First-principles data

CdS [F4̄3m, #216], (111) extrinsic stacking fault, repeat distance 54 Å by HSE06 on r²SCAN geometries → calculated energy gap Eg of the pristine crystal (no fault) 2.108 eV
pseudomorphic Ru bilayer on the Ir(111) surface by PBEsol (remark: the added element's arrangement is assumed) → work function 4.99 eV
amorphous SiO₂ with 4.1 OH per 100 Å² of surface, tetrakis(ethylmethylamido)hafnium adsorbed, surface cell area 1.45 nm², p = 10 Pa by transition-state theory on optB88-vdW//r²SCAN+rVV10 (remark: not checked against measurements; one patch of a glass that a learned potential made; the slab has a lower form) → log10(equilibrium coverage) of the molecularly adsorbed species at 250 °C, as a fraction of sites and with reactions neglected -2.5
wurtzite GaN with Gd on 16.7% of the cation sites, (0001) film at 0% biaxial strain, one quasi-random Ga40Gd8N48 cell by r²SCAN+rVV10 (remark: not checked against measurements) → piezoelectrically stiffened longitudinal sound velocity along the c axis 6.75 km s⁻¹
Cl substituting for Si at the metastable form of the coincidence interface of C54 TiSi2(001) with N-terminated wurtzite AlN(000-1), substituting for Si 1.2 Å from the interface plane, one solute atom per 0.79 nm², matched at 4:9 surface cells, rotated by 0.1°, AlN strained by 2.5% and 1.9%, with a the shortest axis and c the longest by r2SCAN (remark: not checked against measurements; an idealized interface, with no sites tried inside the AlN; the clean interface may be only metastable; the solute relaxes over 1 Å off that site) → segregation energy relative to a substitutional site in bulk TiSi₂ (negative = favorable segregation) -1.52 eV
an O vacancy holding one H in amorphous In-Ga-Zn oxide (In:Ga:Zn = 3:1:2), mean over sites by HSE06 + transition-state theory with r²SCAN prefactors (remark: a learned potential made the glass; not checked against measurements; in r2SCAN it would probably ionise first at some sites) → log10 of the hop rate (s⁻¹) for the lowest-barrier jump of metal-bound H to form a hydroxyl, charge state +1, 100 °C -2.7, log10 of the hop rate (s⁻¹) for the lowest-barrier jump of metal-bound H to form a hydroxyl, charge state +1, 250 °C 1.9, log10 of the hop rate (s⁻¹) for the lowest-barrier jump of metal-bound H to form a hydroxyl, charge state +1, 400 °C 4.4
borophosphosilicate glass with three B and two P to 14 Si (modelled as Si28B6P4O75), one Kr atom, at one cell's lowest site, centred 3.02 Å from the nearest atom of the undisturbed glass, closest contact Kr to O 3.15 Å by PBE0-D3(BJ) on r²SCAN+rVV10 geometries (remark: not checked against measurements; the glass is a bond-switching model) → gas insertion energy E_ins (w.r.t. the free gas, negative for binding) -0.19 eV
vacancy-compensated Zn-doped wurtzite GaN (Zn on 12.5% of cation sites, vacancies on 4.17% of N sites), zero external stress, random alloy modelled by one Ga₄₂Zn₆N₄₆ SQS by PBEsol (remark: the same calculation in r2SCAN+rVV10 missed its lab check) → electronic dielectric constant in the basal plane 6.38, electronic contribution-only relative permittivity ε∞,33, 3 ∥ c 6.55